RPBE ΔSCF on r2SCAN+rVV10 geometries predicts that an O atom (in C5H7O2; bonded to C, and to Al of the surface; one of 2 alike) of the adsorbed product of the step Cu(acac)2 → Cu(acac)* + acac* on pristine Al(111) (coverage 0.91 × 10¹⁴ cm⁻²) (remark: its lab check passed, but had no case like this; the product may have lower forms) has an O 1s core-level binding energy relative to E_F (calibrated against one experimental peak) of 531.65 eV.
HSE06 gives S on N's site with added H near the interface of Al2O3 on GaN(0001) (4.1 Å deep in GaN, interface 1, Ga-face (0001) GaN/Al2O3) (remark: one site in one model; its depth differs with its charge) a net magnetic moment (spin only) in charge state +2 of 0.00 Bohr magnetons.
ωB97X-D3(BJ) gives the gas-phase ligand-exchange reaction GaH2(CH3) + SiH4 → GaH3 + SiH3CH3 a S(products) − S(reactants) at 298 K and 1 bar of -11.4 J/(mol K) and a ΣZPE(products) − ΣZPE(reactants) of 0.7 kJ mol⁻¹.
harmonic transition-state theory on rev-vdW-DF2 predicts that the elementary step *Cp → *cyclo[CCHCHCHCH] + *H on the Al/Ru termination of RuAl(110) (remark: this method missed its lab check on barriers) has a log₁₀ of the forward rate constant k_f (s⁻¹) at 200 °C of 8.0, a log₁₀ of the forward rate constant k_f (s⁻¹) at 300 °C of 8.9, a log₁₀ of the forward rate constant k_f (s⁻¹) at 400 °C of 9.5 and a lg(k_rev/s⁻¹) at 300 °C, site-normalised, unit coverages of 8.4.
r2SCAN+rVV10 gives GaEt3 adsorbed on Si(111), with one Cl on each top Si atom (coverage 0.87 per nm², intact) (remark: not checked against measurements) an adsorption energy E_ads (negative = exothermic) of -0.53 eV.
r2SCAN+rVV10 gives the reaction Sn(NH2)2* + F* + NH3(g) → Sn(NH2)3* + HF(g) at a top Sn atom (originally bonded to 6 F) on SnF4(001) (1.65 nm² cell) (remark: not checked against measurements) a reaction energy of the ligand's uptake of 0.15 eV.
rev-vdW-DF2 predicts that the band of the Ga-O stretch of OH bonded to Ga (one mode per cell) at the reacting site after the step O-H* + O-ZnEt* → (O)2Zn* + C2H6 (earlier: ZnEt2 binds at O-H and loses Et as C2H6) on amorphous InGaZnO4 with 6.9 OH/nm² (computational cell 1.2 nm² in area) (remark: not checked against measurements; one small patch, and a learned potential made the glass; the product may have lower forms) has an infrared band strength per cell for out-of-plane polarisation of 0.6 km/mol.
PBEsol on rescaled r2SCAN geometries predicts that a substrate-free layer, 0.77 nm thick, parallel to the (0001) plane of hexagonal Al3Ir (No. 194) (6 atomic planes, both surfaces ending in Al 1.32 Å above the adjacent Al/Ir plane as cut, [1-100] transport direction, at 300 K) (remark: not checked against measurements) has a conductance per unit width in the ballistic limit (Fermi energy shifted by -0.2 eV) of 4.88 G₀/nm, a conductance per unit width in the ballistic limit (Fermi energy shifted by -0.1 eV) of 5.80 G₀/nm, a conductance per unit width in the ballistic limit (Fermi energy shifted by +0.1 eV) of 5.18 G₀/nm and a conductance per unit width in the ballistic limit (Fermi energy shifted by +0.2 eV) of 4.92 G₀/nm.
r2SCAN+rVV10 on rev-vdW-DF2 geometries predicts that an ordered monolayer of C6H6O (R-OH → RO* + H*, R = phenyl, H* on a surface anion) on bare rutile GeO2(110) (2.8 molecules per nm², 1 per cell) (remark: not checked against measurements; sensitive to the slab's thickness) has an energy of reaction per attached molecule starting from the unfunctionalised substrate and the gas (negative if downhill) of -1.98 eV.
DD-RSH-CAM predicts that a bromine-for-selenium substitution (Br_Se) in triclinic ordered GeSe0.75S0.25 (No. 2) (ordered alloy, Wyckoff position 2i, coordinated by 3 Ge at an average distance of 2.56 Å) (remark: a charge may not be stable; this method missed its lab check) has a transition level ε(+/-) measured from the VBM of 1.36 eV and a transition level ε(+/-) measured down from the CBM of 0.05 eV.
spin-polarized r2SCAN+rVV10 on geometries relaxed without spin gives a wurtzite Al0.86Sc0.14N(0001) capacitor with shorted WSi2(110) electrodes (8 cation planes thick, ordered alloy with zigzag chains of the rarer cation, tetragonal WSi2 strained to fit the film, abrupt single-domain model) (remark: the same calculation in HSE06 missed its lab check; the electrode is strained by up to 7.7%; an electrode reconstructed) a conduction-band offset from the electrode Fermi level (P away from the interface) of 1.64 eV, a Φ_n (P pointing toward the interface) of 2.05 eV, a Schottky barrier for holes Φ_Bp (P away from the contact) of 2.38 eV and a hole Schottky barrier height with polarization pointing toward the interface of 1.97 eV.
PBEsol gives the band of the C-O stretch of O bonded to C and Ru (the higher in wavenumber of 2 such; one mode per cell) at the reacting site after the step W(CO)6 → W(CO)5* + CO* on bare Ru(0001) surface (computational cell 1.0 nm² in area) (remark: not checked against measurements; the product may have lower forms) an infrared band strength per cell for out-of-plane polarisation of 1.4 km/mol.
HSE06 predicts that Ba on Hf's site next to F on O's site in monoclinic HfO2 (P21/c) (on the O site with 3 Hf neighbours at a mean 2.08 Å, net spin 1 μB at charge +2 and 0 μB at charge +1) (remark: the host also self-traps holes; such energies were too low in their lab check) has an E_abs for hole photoemission to the valence band from q = +2 (vertical) of 2.05 eV.
ωB97M-V/SMD//B3LYP-D4 gives Si–N acid hydrolysis with H3O⁺(aq) at SiF2-NH in cyclo-SiF2NH(SiH2NH)3 (Si3N4 cluster model) (3 additional explicit water molecules, 1 M etchant, associative pathway, not the lowest path found) (remark: this method missed its lab check; a structure keeps a stray imaginary mode; ωB97M-V's Si-N barriers are far below those from measured etch rates) an overall free-energy barrier ΔG‡ (25 °C, largest climb from the reactants or any earlier minimum) of 53.8 kJ mol⁻¹.
HSE06 predicts that a complex of a calcium-for-gallium substitution and a zinc-for-gallium substitution (Ca_Ga–Zn_Ga) in wurtzite gallium mononitride (No. 186) (charge -1, spin 1/2, about Cs symmetry, nucleus: Ga with 4 N at 1.92 to 1.94 Å, 1.92 Å from the atom with the most spin, mean of 2 alike) has a ⁶⁹Ga quadrupole coupling constant of 11.3 MHz, an asymmetry of the EFG tensor of 0.84, an atomic spin population (Voronoi partitioning) of -0.006 electrons, a s-orbital spin population in the atom's PAW sphere of -0.006 electrons, an atomic p spin population ρ_p (PAW sphere) of -0.012 electrons and a d contribution to the site's PAW-sphere spin magnetisation of 0.009 electrons.
r2SCAN on HSE06 geometries predicts that a complex of a hafnium-for-lanthanum substitution and a lanthanum vacancy defect (Hf_La–v_La) in A-lanthanum sesquioxide (charge -3, spin 1/2, about C1 symmetry, nucleus: La with 7 O at 2.32 to 2.76 Å, 6.77 Å from the atom with the most spin) (remark: not fully relaxed; probably depends on the cell's size; the isotropic part lacks core polarization) has an A_iso(¹³⁹La) of 19.8 MHz and a ¹³⁹La dipolar hyperfine term A_dip (A∥ = A_iso + 2A_dip) of -0.39 MHz.
r2SCAN gives an O atom (bonded to 3 Ga; 3.12 Å from the defect) at an O vacancy holding two H (charge 0; as two H on metals; the missing O was bonded to 2 Ga and 2 Zn; nearest metals Ga at 2.2 Å, Ga at 2.4 Å, Zn at 2.5 Å, Zn at 2.6 Å and Ga at 3.6 Å) in amorphous gallium zinc oxide with an atomic Ga:Zn ratio of 2:1 (remark: such values missed their lab check; a learned potential made the glass) a ¹⁷O quadrupolar coupling constant C_Q of 6.27 MHz and an asymmetry η_Q of the quadrupole coupling tensor of 0.09.
RPBE + transition-state theory with a kT/h prefactor gives an intact Si–O bond near the interface between Si4O5N2 and Si(001) (1.4 Å into the amorphous Si4O5N2 from interface 1, total charge 0, reaction: among the atoms of Si-O + H2, a step that breaks H-H and forms Si-H and O-H) (remark: one path at one site in one model; a more direct path may be much lower; the products have a lower arrangement; not checked against measurements) a log10 of the reverse-reaction rate per second with zero-point vibrational energy correction, 125 °C of 2.2 and a log10 of the reverse-reaction rate per second with zero-point vibrational energy correction, 400 °C of 6.8.
r2SCAN on r2SCAN+rVV10 geometries predicts that a Cl atom (bonded to B, and to Co of the surface; one of 3 alike) of intact adsorbed BCl3 on pristine Co(0001) (coverage 1.19 × 10¹⁴ cm⁻²) (remark: at best metastable, as a reacted form is lower) has an atoms-in-molecules (AIM) charge on Cl in the ground state of -0.64 e, a Bader atomic charge q(Cl) in the core-hole final state, hole charge counted of -0.05 e and a number of electrons gained by the adsorbate on core-hole formation from Bader analysis, which overestimates the charge transfer of 0.58.
HSE06 ΔSCF on r2SCAN+rVV10 geometries gives a surface Zn atom (bonded to 3 S, and to Cl of the adsorbate; 2.1 Å below the adsorbate-free surface's top heavy atom) beside reacted HfCl4 (turned into Cl4H2HfS (with H2S from the slab, on S and Zn)) on zinc-blende ZnS(110), with one H2S for each top Zn, a third of them split into SH and H (coverage 0.82 per nm²) (remark: its lab check passed, but had no case like this; the surface is metastable, as it has a lower form; its calibration, in a metal, may not carry over; other products may be lower) a Zn 2p3/2 core-level binding energy (CLBE, from the surface's pre-adsorption vacuum level, aligned to one measured peak) of 1026.68 eV.
r2SCAN predicts that a Zn atom (bonded to 4 O; 2.55 Å from the defect) at interstitial H (charge +1; as a hydroxyl; nearest metals Ga at 2.4 Å, Zn at 2.6 Å, Ga at 2.7 Å, Ga at 3.3 Å and In at 3.4 Å) in amorphous In-Ga-Zn oxide (In:Ga:Zn = 1:2:1) (remark: not checked against measurements; a learned potential made the glass; without the cell's charged background, about 0.2 eV higher per unit of positive charge; with the core hole its sign may differ) has a Zn 1s XPS binding energy shift (initial-state approximation) referenced to the mean of all Zn sites in the defect-free film of -0.16 eV and a change in the atom's initial-state Zn 1s binding energy on introducing the defect of 0.29 eV.
G0W0@ωB97X-D3(BJ)//ωB97X-D3(BJ) gives gaseous BMe3(thf) (name: trimethyl(tetrahydrofuran)boron) a vertical ionization energy from occupied level 13 (counted from the HOMO, degenerate levels as one) of 15.7 eV, a vertical ionization energy from occupied level 14 (counted from the HOMO, degenerate levels as one) of 15.8 eV, a vertical ionization energy from occupied level 15 (counted from the HOMO, degenerate levels as one) of 17.7 eV and a vertical ionization energy from occupied level 16 (counted from the HOMO, degenerate levels as one) of 18.0 eV.
PBE0-D3(BJ)/SMD//B3LYP-D4 gives HF2⁻ attack on the Ge-Ge bond of GeH-Ge in water, at a corner site of a ten-atom Ge cluster capped with H that models a Ge(111) surface (with 3 extra water molecules treated explicitly, 1 mol L⁻¹ etchant, direct pathway involving no adduct) (remark: this method missed its lab check; no saddle was found, so a constrained structure stands in for it) a relative Gibbs energy of transition state 1 with respect to the separated reactants, Ge-F bond forming, Ge-Ge bond breaking and 2 H transfers, at 25 °C of 160.9 kJ mol⁻¹.
transition-state theory on PBEsol with r2SCAN+rVV10's prefactor predicts that an isolated Ti adatom on W(110) under 1.5% biaxial tensile strain (remark: not checked against measurements) has a hop frequency per pathway in the easiest direction at 25 °C of 16000 s⁻¹, a hop frequency per pathway in the easiest direction at 100 °C of 720000 s⁻¹, a hop frequency per pathway in the easiest direction at 250 °C of 5.7e+07 s⁻¹ and a hop frequency per pathway in the easiest direction at 400 °C of 6.4e+08 s⁻¹.